{"formula": "In2GaAl2BAs6", "sg": "P1, #1", "case": "P1 order with 55% unlike pairs", "xc": "HSE06", "theoretical bandgap [eV]": 0.81}
{"formula": "KHgBr3", "sg": "Pm-3m", "xc": "HSE06", "theoretical bandgap [eV]": 0.00}
{"formula": "Cd4Hg4Se7Te", "sg": "Pmm2, #25", "xc": "HSE06", "theoretical bandgap [eV]": 0.46}
{"formula": "NiAsO2", "sg": "P1, #1", "case": "spins ferromagnetic", "xc": "HSE06", "theoretical bandgap [eV]": 1.46}